[G0W0@ωB97X-D3(BJ)//ωB97X-D3(BJ)] gaseous SiCl(NMe2)3, name: chlorotris(dimethylamino)silane (remark: not checked against measurements): binding energy of occupied level 14 (counted from the highest, with levels of like energy grouped) = 20.3 eV, binding energy of occupied level 15 (counted from the highest, with levels of like energy grouped) = 21.2 eV, binding energy of occupied level 16 (counted from the highest, with levels of like energy grouped) = 22.9 eV, binding energy of occupied level 17 (counted from the highest, with levels of like energy grouped) = 24.4 eV, binding energy of occupied level 18 (counted from the highest, with levels of like energy grouped) = 27.6 eV, binding energy of occupied level 19 (counted from the highest, with levels of like energy grouped) = 28.1 eV
[G0W0@ωB97X-D3(BJ)//ωB97X-D3(BJ)] gaseous SbCl2(OSiMe3), name: dichloro(trimethylsiloxo)antimony (remark: not checked against measurements): binding energy of occupied level 14 (counted from the highest, with levels of like energy grouped) = 18.7 eV, binding energy of occupied level 15 (counted from the highest, with levels of like energy grouped) = 22.1 eV, binding energy of occupied level 16 (counted from the highest, with levels of like energy grouped) = 23.0 eV, binding energy of occupied level 17 (counted from the highest, with levels of like energy grouped) = 24.6 eV, binding energy of occupied level 18 (counted from the highest, with levels of like energy grouped) = 25.3 eV, binding energy of occupied level 19 (counted from the highest, with levels of like energy grouped) = 30.1 eV
[G0W0@ωB97X-D3(BJ)//ωB97X-D3(BJ)] gaseous AlCl3(NHMe2), name: trichloro(dimethylamine)aluminium (remark: not checked against measurements): binding energy of occupied level 14 (counted from the highest, with levels of like energy grouped) = 22.9 eV, binding energy of occupied level 15 (counted from the highest, with levels of like energy grouped) = 24.4 eV, binding energy of occupied level 16 (counted from the highest, with levels of like energy grouped) = 24.5 eV, binding energy of occupied level 17 (counted from the highest, with levels of like energy grouped) = 30.5 eV
[G0W0@ωB97X-D3(BJ)//ωB97X-D3(BJ)] gaseous GaMe2(OAc), name: (acetato)dimethylgallium (remark: not checked against measurements): binding energy of occupied level 14 (counted from the highest, with levels of like energy grouped) = 25.7 eV, binding energy of occupied level 15 (counted from the highest, with levels of like energy grouped) = 30.4 eV, binding energy of occupied level 16 (counted from the highest, with levels of like energy grouped) = 33.6 eV
[G0W0@ωB97X-D3(BJ)//ωB97X-D3(BJ)] gaseous AlMe2(OAc), name: (acetato)dimethylaluminium (remark: not checked against measurements): binding energy of occupied level 14 (counted from the highest, with levels of like energy grouped) = 30.9 eV, binding energy of occupied level 15 (counted from the highest, with levels of like energy grouped) = 34.3 eV
[G0W0@ωB97X-D3(BJ)//ωB97X-D3(BJ)] gaseous SnCl3(OMe), name: trichloro(methoxo)tin (remark: not checked against measurements): binding energy of occupied level 14 (counted from the highest, with levels of like energy grouped) = 31.0 eV
[G0W0@ωB97X-D3(BJ)//ωB97X-D3(BJ)] gaseous Ga(dmae), name: (2-dimethylaminoethoxo)gallium (remark: not checked against measurements): binding energy of occupied level 14 (counted from the highest, with levels of like energy grouped) = 21.2 eV, binding energy of occupied level 15 (counted from the highest, with levels of like energy grouped) = 23.7 eV, binding energy of occupied level 16 (counted from the highest, with levels of like energy grouped) = 24.0 eV, binding energy of occupied level 17 (counted from the highest, with levels of like energy grouped) = 24.5 eV, binding energy of occupied level 18 (counted from the highest, with levels of like energy grouped) = 24.8 eV, binding energy of occupied level 19 (counted from the highest, with levels of like energy grouped) = 28.9 eV
[G0W0@ωB97X-D3(BJ)//ωB97X-D3(BJ)] gaseous ZnMe(iPr), name: isopropyl(methyl)zinc (remark: not checked against measurements): binding energy of occupied level 14 (counted from the highest, with levels of like energy grouped) = 24.3 eV